At the hybrid DFT (HSE06) level, InGa₃Al₂N₆ (space group Cm) shows a calculated smallest valence-to-conduction band gap at the same k-point of 2.820 eV. At the DFT (r2SCAN) level, Zr5Ir (space group Cmmm) shows a DOS within ~0.2 eV of EF of 1.363 states/eV per atom. At the MACE-MPA-0 (machine-learned potential) level, Sr₂Fe₂OS₂F₂ (space group I4/mmm) shows a lowest Γ-point phonon frequency excluding acoustic modes (imaginary reported as negative) of 41.53 cm⁻¹. At the hybrid DFT (HSE06) level, PbSnS₂ (space group R3m) shows a calculated smallest valence-to-conduction band gap at the same k-point of 1.557 eV. According to hybrid DFT (HSE06), Sc₂YN₃ (space group P3̄m1) has a calculated bandgap of 0.93 eV. According to DFT (r2SCAN), Rb2CdGeSe4 (space group I-42m) (on the lattice of K2CdGeSe4) has a lowest Γ-point phonon frequency excluding acoustic modes (imaginary reported as negative) of 57.21 cm⁻¹, a ⟨ε∞⟩ of 5.152, an isotropically averaged refractive index n(λ → ∞) of 2.270 and a double refraction (ne − no) of 0.306. At the DFT-PBEsol level, Al₂CO (space group I4̄2d) shows an elastic modulus C13 of 121.4 GPa, an elastic modulus C33 of 263.8 GPa, an elastic modulus C44 of 121.0 GPa and a Poisson's ratio (Voigt–Reuss–Hill average) of 0.290. According to ωB97X, rhombohedral BaTiO₃ (space group R3m) (uniaxial [11̄00] strain of -2.4%) has a calculated bandgap of 8.66 eV. When unstrained BaTiO3 (P4mm) is measured, the band gap is 3.1 eV (single crystal). According to hybrid DFT (HSE06), BaCd₂S₃ (space group Immm) has a cell volume per atom of 24.4 Å³ per atom. At the hybrid DFT (HSE06) level, NaHS (space group P2₁/m) (constrained to the NaHSe lattice) shows a lowest Γ-point phonon frequency excluding acoustic modes (imaginary reported as negative) of 73.73 cm⁻¹. According to DFT-PBEsol, Cu₂Al₂SeS₃ (space group C2) has an electron effective mass m* of 0.19 mₑ. At the PBEsol+D3(BJ) level, Ge₅C₃ (space group I4̄2m) (remark: doubtful: it includes the strain energy of another functional's geometry) shows an enthalpy of formation of 0.49 eV per atom. According to r2SCANh, TeO₃ (space group P6₃22) has a calculated smallest valence-to-conduction band gap at the same k-point of 1.888 eV. According to DFT (r2SCAN), LiAuS (space group Cmme) has a calculated bandgap of 1.70 eV. According to PET-OMat-S (machine-learned potential), ScNbAl₄ (space group F4̄3m) has a cell volume per atom of 17.0 Å³ per atom. According to DFT (r2SCAN), Li₂InScSe₃S (space group P1) has a lowest Γ-point phonon frequency excluding acoustic modes (imaginary reported as negative) of 70.85 cm⁻¹, a ⟨ε∞⟩ of 4.910 and an isotropically averaged refractive index n(λ → ∞) of 2.216. At the EAM (force field) level, WNi₂ (space group P6/mmm) (remark: without LO-TO splitting) shows a highest optical phonon frequency at Γ of 277 cm⁻¹. According to DD-r2SCANH, Rb₂TlPO₄ (space group Imm2) (constrained to the K₂TlPO₄ lattice) has a calculated smallest valence-to-conduction band gap at the same k-point of 6.863 eV. According to mBEEF, Hg₂Mg₃S₄Se (space group R3m) has an electron effective mass m* of 0.17 mₑ. At the DFT (LDA) level, Mg₂LaHgP₃ (space group P6₃/mmc) shows a cell volume per atom of 23.3 Å³ per atom. According to DFT (LDA), PdAl₂ (space group Fm3̄m) has a lowest Γ-point phonon frequency excluding acoustic modes (imaginary reported as negative) of 247.3 cm⁻¹. According to hybrid DFT (HSE06), HfTa₄ (space group C2/m) has a calculated bandgap of 0.00 eV. At the DFT-PBEsol level, TiSiO₄ (space group I4̄) shows a cell volume per atom of 20.5 Å³ per atom. At the DFT (r2SCAN) level, Hf₂NbC₃ (space group P3̄m1) (uniaxial [0001] strain of +0.8%) shows a cell volume per atom of 12.1 Å³ per atom. According to LAK, L12 CrNi3 (space group Pm-3m) has a DOS within ~0.2 eV of EF of 0.980 states/eV per atom, an average band velocity magnitude at EF of 2.304 10⁵ m/s, a degree of spin polarisation around EF of 51.47 % and a largest atomic spin magnetic moment of 2.765 Bohr magnetons. At the SOGGA level, Rb5H4Cl (space group Immm) shows a lowest Γ-point phonon frequency excluding acoustic modes (imaginary reported as negative) of 29.47 cm⁻¹, a ⟨ε∞⟩ of 2.813 and an isotropically averaged refractive index n(λ → ∞) of 1.677. According to DFT (r2SCAN), ScZnGaAl (space group Pmmm) (remark: without LO-TO splitting) has a highest optical phonon frequency at Γ of 325 cm⁻¹. At the HSEsol level, Mg₃Y₃Zn₂Al (space group P6̄2m) shows a DOS within ~0.2 eV of EF of 0.384 states/eV per atom. According to DFT (LDA), ScAl₄P₃Se₃ (space group Pmm2) (remark: doubtful) has an electron effective mass m* of 0.61 mₑ. At the SevenNet-0+D3(BJ) (machine-learned potential) level, ZrN₂O₆F₂ (space group P3̄m1) shows a cell volume per atom of 12.3 Å³ per atom. According to AM05, Ba₂SrTiSn₂O₉ (space group P3̄m1) has a cell volume per atom of 13.3 Å³ per atom. At the r2SCAN+D3(BJ) level, Sc3Sb (space group Pm-3n) shows a cell volume per atom of 22.3 Å³ per atom.